| Compound | Space group | System | Method | Remark | Result |
|---|---|---|---|---|---|
| amorphous Ga-Zn-O with Ga:Zn = 1:2 | - | O atom (bonded to 1 Ga and 3 Zn; 3.32 Å from the defect) at an O vacancy (charge +2; the missing O was bonded to 2 Ga and 2 Zn; nearest metals Zn at 1.6 Å, Zn at 2.1 Å, Ga at 2.4 Å, Ga at 2.9 Å and Zn at 3.1 Å) | LAK on r2SCAN geometries | such values missed their lab check; a learned potential made the glass; includes a lasting rearrangement of the glass | ¹⁷O QCC (C_Q) 2.17 MHz |
| unpassivated Si(100) reconstructed into asymmetric dimers with p(2×2) periodicity | - | band of the C-H stretch of CH3 bonded to N (one mode per cell) at the reacting site after the step Hf(NEtMe)4 → Hf(NEtMe)3* + NEtMe*, lateral cell size 1.2 nm² | PBEsol | the product may have lower forms | harmonic frequency ω 2925 cm⁻¹ |
| reaction CoO(iPr-amd)* → CoO* + iPr-amd* on Co(0001) | - | iPr-amd: N,N'-diisopropylacetamidinate | harmonic transition-state theory on optB88-vdW//rev-vdW-DF2 | the same calculation in rev-vdW-DF2 missed its lab check on barriers | log10 of the rate constant of the forward reaction in s⁻¹ at 200 °C 3.2; log10 of the rate constant of the forward reaction in s⁻¹ at 300 °C 4.9; log10 of the rate constant of the forward reaction in s⁻¹ at 400 °C 6.1; base-10 logarithm of the per-site reverse rate constant in s⁻¹ at 300 °C and unit coverages 9.9 |
| In-Y co-doped wurtzite AlN with 4.17% In and 4.17% Y on the cation sites | - | fully relaxed, single Al44In2Y2N48 SQS, single domain | HSE06 | not checked against measurements | stiffness tensor element c11 371 GPa; stiffness tensor element c12 140 GPa; stiffness tensor element c13 113 GPa; stiffness tensor element c33 347 GPa; stiffness tensor element c44 111 GPa |
| amorphous multicomponent oxide with In, Ga and Zn cations in a mole ratio of 4:2:3 | - | O atom (bonded to 1 In, 1 Ga and 1 Zn; 3.53 Å from the defect) at an O vacancy (charge +2; the missing O was bonded to 2 In and 1 Ga; nearest metals In at 2.3 Å, In at 2.3 Å, Ga at 2.4 Å, Zn at 2.6 Å and Zn at 3.4 Å) | HSE06 on r2SCAN geometries | such values missed their lab check; a learned potential made the glass | ¹⁷O QCC (C_Q) 6.50 MHz |
| orthorhombic tantalum nickel selenide | - | structure optimized with r2SCAN, axes chosen so that c > b > a | HSE06 + Boltzmann transport with a constant mean free path | the same calculation in r2SCAN missed its lab check; without dispersion, so weakly bound layers or chains may lie too far apart; its Fermi surface is small, so slight doping could change this greatly; the mean Hall coefficient's sign depends on the scattering that is assumed; so anisotropic that a polycrystal's value can lie far from the mean | normal Hall coefficient at 295 K (low field along a, negative for n-type conduction) -254 ×10⁻¹⁰ m³/C; low-field Hall coefficient R0 for H ∥ b at T = 295 K 288 ×10⁻¹⁰ m³/C; normal Hall coefficient at 295 K in a weak magnetic field parallel to c (negative for n-type conduction) -247 ×10⁻¹⁰ m³/C; low-field ordinary Hall constant at 295 K, averaged over field directions (positive if hole-like) -71.2 ×10⁻¹⁰ m³/C |
| c-indium oxide | - | silver in an interstitial position (Ag_i) | r2SCAN with HSE06 band edges | a lower state may be missing; the carriers may be the host's own; a charge may not be stable | most positive thermodynamically stable charge state 3 e |
| CH2-bridged OSG (SiCOH) with CH2 at 25% of the bridging sites (modeled as Si32C16O48H32) | - | reaction Si-O + HCl → Si-Cl + H-O of one molecule with one Si-O bond, attack at the Si of one SiO3C1 unit, 1.63 Å bond picked for low saddle-point energy, leaving O shared by 2 Si with a bridging angle of 130° | PBE0-D3(BJ) on r2SCAN+rVV10 geometries | the glass is a bond-switching model; the attacked bond doesn't fully break | calculated E_LUMO − E_HOMO at Γ for the TS cell 7.02 eV; calculated Γ-point band gap of the product supercell 7.02 eV |
| dried amorphous SiO2, with strained, exposed Si and 1.4 free OH per nm² | - | reaction PH3 → PH2* + H* (opening one of the surface's Si-O bonds), 1.45 nm² cell, gas at 10 Pa | transition-state theory on optB88-vdW//r2SCAN+rVV10 | r2SCAN+rVV10 missed its lab check on sticking probabilities; one patch of a glass that a learned potential made; the slab has a lower form; with estimated vibrations | decadic logarithm of the rate coefficient in s⁻¹ for reaction out of the adsorbed state at 250 °C 1.7 |
| the reaction CHCO* → CHC* + O* on Ru(10-11) | - | - | RPBE//rev-vdW-DF2 | not checked against measurements | reaction energy relative to isolated adsorbed species, without coadsorbate interactions -0.93 eV |
| amorphous multicomponent oxide with In, Ga and Zn cations in a mole ratio of 1:4:1 | - | H atom (neighbours Ga at 1.65 Å (which has 3 O), Ga at 1.88 Å (3 O); nearest O at 2.63 and 2.76 Å) at an O vacancy holding one H (charge 0; as H on metal; the missing O was bonded to 2 Ga and 1 Zn; nearest metals Ga at 1.7 Å, Ga at 2.0 Å, Zn at 2.2 Å, Ga at 3.3 Å and Ga at 3.3 Å) | r²SCAN | not checked against measurements; a learned potential made the glass; it may ionize in a larger cell; this form is never the stable one in HSE06 | isotropic part of the ¹H hyperfine tensor 93 MHz; ¹H HFCC (smallest-magnitude principal component) 81.0 MHz; A_mid(¹H) (hyperfine principal value of intermediate magnitude) 82.0 MHz; ¹H A-tensor principal value (largest by absolute value) 117 MHz |
| Ag_Rh in the first atomic plane of stepped Rh(211) | - | - | RPBE on rescaled rev-vdW-DF2 geometries | the same calculation in rev-vdW-DF2 missed its lab check on pure metals | E_sub (Ag replacing Rh, solid Ag and Rh as references) -0.38 eV; seg. energy (ref. like site at depth 4.5 Å, negative favors this site) -1.55 eV |
| wurtzite GaN | P63mc | vacancy of N next to interstitial H, net spin 0 μB at charge +2 and 1 μB at charge +1 | r²SCAN | one charge is never the lowest (negative U) | ΔQ (+2/+1) 2.99 amu^½ Å; maximum atomic displacement between charge states +2 and +1 0.79 angstrom |
| H/Si(001)-(2×1) surface | - | reaction SiH3CH3(g) + H* → SiH2CH3* + H2(g) (exchange with a surface group; the two bonds swap partners) at a surface Ge atom next to Ge, periodic cell with a 2.36 nm² cross section | r2SCAN+rVV10 | not checked against measurements | binding energy of the reactant to the surface (negative if bound) -0.25 eV; ΔE from infinitely separated reactants to infinitely separated products -0.33 eV; ΔE_rxn from separated reactants to products still adsorbed on the surface -0.35 eV; desorption energy E_des of the gaseous product 0.02 eV |
| a-InGaZnO4 model prepared by cooling at 3 K/ps | - | O atom (bonded to 1 In, 1 Ga and 2 Zn; 2.87 Å from the defect) at an O vacancy holding two H (charge +2; as one H on metal and a hydroxyl; the missing O was bonded to 3 In and 1 Zn; nearest metals In at 2.1 Å, In at 2.1 Å, In at 2.6 Å, Zn at 2.7 Å and Ga at 3.2 Å) | HSE06 on r2SCAN geometries | such values missed their lab check; a learned potential made the glass | ¹⁷O QCC (C_Q) 3.09 MHz |
| nitrogen substituting for oxygen near the interface of amorphous Al2O3 on amorphous InGaZnO4 | - | within non-crystalline InGaZnO4, 6.5 Å from interface no. 1 | HISS | one site in one model; a metastable level in HSE06; the glass itself may hold the carrier; includes a wider rearrangement of the stack; its depth differs with its charge; the same calculation in HSE06 missed its lab check | defect level (+2/+1) above EV of a-InGaZnO4 3.29 eV; defect level (+1/0) above EV of a-InGaZnO4 3.41 eV |
| Al_i in amorphous CaMgSi2O6 | - | net charge 0, mean of the cells | HSE06 on r2SCAN geometries | not checked against measurements; a learned potential made the glass; charge or spin leaves the guest in some cells; a lower path may be missing | barrier to diffuse 10 Å from its lowest-energy site 3.77 eV |
| the gas-phase dissociation InMe2(Me-amd)⁺ → InMe(Me-amd) + CH3⁺ | - | Me-amd: N,N'-dimethylacetamidinato | ωB97M-V//ωB97X-D3(BJ) | not checked against measurements | ΔE of dissociation at 0 K 5.40 eV |
| layered hexagonal (held flat) Al0.83Sc0.17N with compensating vacancies on 4.17% of the cation sites and compensating vacancies on 4.17% of the N sites | - | fully relaxed, single Al38Sc8N46 SQS | HSE06 on r2SCAN+rVV10 geometries | not checked against measurements | relative energy with respect to the wurtzite phase 77.0 meV per formula unit |
| amorphous multicomponent oxide with In, Ga and Zn cations in a mole ratio of 1:3:2 | - | O atom (neighbours Ga at 1.83 Å (which has 4 O), Ga at 1.89 Å (4 O), Zn at 2.01 Å (4 O)), quenched structure 4, no defects | r²SCAN | not checked against measurements; a learned potential made the glass | initial-state oxygen 1s core-electron binding energy minus its mean value in the film without defects 0.15 eV |
| layer of adsorbed CHC on aluminum-terminated Al3Ta (110) | - | simulation cell of 1.4 nm² in the surface plane | RPBE//rev-vdW-DF2 | not checked against measurements; the surface itself rearranges | E_f per adsorbate at 2.9 nm⁻² (average, referenced to CH4(g) and H2(g)) 3.78 eV; E_f per adsorbate at 4.3 nm⁻² (average, referenced to CH4(g) and H2(g)) 3.77 eV; E_f per adsorbate at 7.2 nm⁻² (average, referenced to CH4(g) and H2(g)) 3.90 eV |
| 4H-silicon carbide | - | nitrogen in an interstitial position next to a nitrogen-for-carbon substitution (N_i–N_C), 4H polytype, charge +1, spin 1/2, on the quasi-cubic site of C, about Cs symmetry, nucleus: Si with 4 C at 1.80 to 1.88 Å, 1.8 Å from the atom with the most spin, mean of 2 alike | HSE06 | the isotropic part lacks core polarization | eigenvalue of A(²⁹Si) closest to zero 33.1 MHz; ²⁹Si hyperfine parameter A2 (principal values ordered by magnitude) 33.7 MHz; largest-magnitude principal value of the ²⁹Si hyperfine tensor 36.3 MHz |
| amorphous SiO2 with one OH group per six Si atoms (Si36O75H6 model) | - | reaction Si-OH + H2O → Si-OH + H2O of one molecule with one Si-OH bond, at a representative 1.6 Å Si–O bond, with the attacked Si coordinated by 4 O, and the leaving O by 1 H and 1 Si at 126° to that bond | transition-state theory on r2SCAN+rVV10 | not checked against measurements; the glass is a bond-switching model; other bonds change too; includes the molecule's move from another atom, where it may react more easily; no tunnelling or back reaction | log10 of the pre-exponential factor in s⁻¹ at 25 °C, including the zero-point contribution 14.9; log₁₀ k (k in s⁻¹, from the reactant complex, 400 °C) 7.6; log10 of the pre-exponential factor in s⁻¹ at 400 °C, including the zero-point contribution 14.0; log₁₀ k (k in s⁻¹, from the reactant complex, 900 °C) 10.0; log10 of the pre-exponential factor in s⁻¹ at 900 °C, including the zero-point contribution 13.7 |
| gas-phase ion-pair formation e⁻ + Ir(Me-amd)(C2H4) → Ir(C2H4)⁺ + Me-amd⁻ + e⁻ | - | Me-amd: N,N'-dimethylacetamidinato | PBE0-D3(BJ)//ωB97X-D3(BJ) | not checked against measurements | 0 K thermochemical threshold energy 9.51 eV |
| clean Mo(110) vs. AlN(0001) with 75% of the top-layer Al atoms capped by NH2 and the other 25% by NH3 | - | initial uptake of MoO2Cl2 after the inhibitor (dimethylamino)trimethylsilane (100 Pa; a full layer wherever it stays), p_precursor = 10 Pa | transition-state theory on r2SCAN+rVV10 (no better than guessing on published processes) | this method missed its lab check on sticking probabilities; first steps on ideal surfaces, not a film's selectivity; the limits are for a further step that takes 1 s or no time; this approach missed its lab check on selectivity; uptake on AlN is rough; uptake on Mo(110) may be too high | lower bound on the orders of magnitude by which uptake is faster on Mo(110) than on AlN at 250 °C 2.1; lower bound on the orders of magnitude by which uptake is faster on Mo(110) than on AlN at 400 °C 2.9; lower bound on the orders of magnitude by which uptake is faster on Mo(110) than on AlN at 550 °C 3.4; upper bound of log_10(r_Mo(110)/r_AlN), r = uptake rate, at 250 °C 5.4; upper bound of log_10(r_Mo(110)/r_AlN), r = uptake rate, at 400 °C 5.5; upper bound of log_10(r_Mo(110)/r_AlN), r = uptake rate, at 550 °C 5.5 |
| WN | Pm-3m | interstitial Ni | PBEsol on r2SCAN geometries | not checked against measurements | E_sol(Ni) vs. bulk Ni 1.64 eV |
| adsorbed CCHCHC(O)CHC on Mo(110) | - | - | rev-vdW-DF2 | - | q_Bader(ads) -2.64 e; adsorbate-induced work function change, one adsorbate per 1.12 nm² -0.31 eV; highest-frequency harmonic mode of the adsorbate 3065 cm⁻¹ |
| interstitial H in amorphous In-Ga-Zn oxide (In:Ga:Zn = 3:2:1) | - | Fermi level at the conduction band minimum, against ½H2 | DD-PBE0 | a learned potential made the glass; not checked against measurements; some of its traps are shallow in r2SCAN, and may ionise in a larger cell | std. dev. of formation energy over sites, q = -1 0.45 eV |
| β-Si3N4(0001) with 6.0 OH and 6.0 NH per nm², carrying the product of Ru(dmbd)(CO)3 → Ru(dmbd)(CO)2* + CO | - | H2 adsorbed, lateral cell area: 1.50 nm² | transition-state theory on HSE06-D3(BJ)//r2SCAN+rVV10 | not checked against measurements; the slab has a lower form | kB T² d ln k_des/dT for molecular desorption at 250 °C 0.00 eV; 150 °C rate constant for desorption as the intact molecule, as log10(k/s⁻¹) 12.7; 250 °C rate constant for desorption as the intact molecule, as log10(k/s⁻¹) 12.7; 350 °C rate constant for desorption as the intact molecule, as log10(k/s⁻¹) 12.7; 450 °C rate constant for desorption as the intact molecule, as log10(k/s⁻¹) 12.7 |
| HfO2 on InGa3Zn2O8 (both amorphous) | - | O vacancy (charge +2; 2.5 Å into the amorphous InGa3Zn2O8 from the interface; nearest its centre are O at 2.0 Å, O at 2.1 Å and Ga at 2.2 Å) in a stack | PBEsol on HSE06 geometries | atoms' shifts narrowly missed their lab check; one small model of the interface; includes a wider rearrangement of the stack | initial-state contribution to the defect-induced O 1s binding-energy shift of an atom 3.2 Å from the defect's center 1.23 eV; initial-state contribution to the defect-induced Zn 2p binding-energy shift of an atom 3.4 Å from the defect's center -0.04 eV; defect-induced O 1s BE shift without final-state effects (mean of 2 atoms 3.5 Å from the defect center) 0.46 eV; initial-state contribution to the defect-induced Zn 2p binding-energy shift of an atom 3.5 Å from the defect's center 0.25 eV |
| amorphous multicomponent oxide with In, Ga and Zn cations in a mole ratio of 1:3:6 | - | O atom (of a hydroxyl; neighbours Zn at 1.92 Å (which has 4 O), Zn at 2.05 Å (3 O); H at 0.982 Å; 0.98 Å from the defect) at interstitial H (charge -1; as a hydroxyl; nearest metals Zn at 2.5 Å, Zn at 2.5 Å, Zn at 2.6 Å, Zn at 2.8 Å and Zn at 3.0 Å) | LAK ΔSCF on r2SCAN geometries | a learned potential made the glass; it may ionize in a larger cell; metals trap two of the electrons, and in HSE06 such forms are almost never as stable as charge +1; without the cell's charged background, about 0.2 eV higher per unit of positive charge | O 1s chemical shift in binding energy, referenced to the average of all O sites in the defect-free film 0.04 eV |
| HCl(ads) on Si-terminated t-MoSi2(112) (F precoverage = 9.7 nm⁻²) | - | simulation cell of 1.24 nm² in the surface plane | optB88-vdW//rev-vdW-DF2 | the same calculation in rev-vdW-DF2 missed its lab check on clean surfaces; the surface itself rearranges; may include a further rebuilding of the surface | chemisorption or physisorption energy (negative if bound) -0.36 eV; change in E_ads with respect to the pristine surface (positive = less strongly bound) -0.05 eV |